When an Ga atom dissolved interstitially in amorphous Y$_{2}$O$_{3}$ (charge +3, mean over cells' lowest sites) is calculated with DFT (r2SCAN) (remark: this method missed its lab check; a learned potential made the glass), the distance from Ga to its nearest atom is 1.90 Å.
We ran DFT (r2SCAN) on Ga substituting for Si at the Si core of a 30° Shockley partial in SiC (F-43m, no. 216) (Burgers vector 1/6⟨112⟩, line along ⟨110⟩, glide plane (111), core structure: glide set, with its core atoms paired along the line, one defect per 12.3 Å of line) and found that its distance from Ga to its nearest atom (at the core, charge +1) is 1.90 Å, its Löwdin charge of Ga (at the core, charge +1) is 0.62 e, its distance of its best site from the core's centre (charge +1) is 0.6 Å and its excess Voronoi volume of its best site in the clean core (charge +1) is 11.9 %.
We ran DFT (r2SCAN) on an Ga atom dissolved interstitially in amorphous ZrO$_{2}$ (charge +3, mean over cells' lowest sites) (remark: this method missed its lab check; a learned potential made the glass) and found that its distance from Ga to its nearest atom is 1.85 Å.